r2SCAN run on rhombohedral GaAlSb2 (gallium aluminum antimonide) (R3m) finished: largest eigenvalue of κ_lat (r2SCAN, phonon BTE, T = 300 K) = 42.00 W m⁻¹ K⁻¹, r2SCAN isotope effect P = (κ_pure − κ_nat)/κ_nat on the lattice thermal conductivity at room temperature = 2.2 %
r2SCAN run on CuInSiS4 (I-4) finished: largest eigenvalue of κ_lat (r2SCAN, phonon BTE, T = 300 K) = 9.65 W m⁻¹ K⁻¹
r2SCAN run on CsPN2 (Cmce), temperature: 300 finished: largest eigenvalue of κ_lat (r2SCAN, phonon BTE, T = 300 K) = 8.52 W m⁻¹ K⁻¹, r2SCAN-BTE orientationally averaged lattice thermal conductivity at room temperature in the isotopically pure limit = 5.38 W m⁻¹ K⁻¹, four-phonon scattering rate of heat-carrying phonons normalized to their total rate at room temperature (Boltzmann equation, r2SCAN functional) = 6.7 %, cutoff MFP giving half of the total lattice thermal conductivity at room temperature by the BTE with the r2SCAN meta-GGA = 7.1 nm, a-axis lattice thermal conductivity at room temperature (r2SCAN, phonon BTE) = 8.52 W m⁻¹ K⁻¹, lattice thermal cond. κ_latt ∥ b (T = 300 K, r2SCAN, Boltzmann eq.) = 0.64 W m⁻¹ K⁻¹
r2SCAN run on tetragonal Zn5SeS4 (I-4m2) finished: largest eigenvalue of κ_lat (r2SCAN, phonon BTE, T = 300 K) = 19.74 W m⁻¹ K⁻¹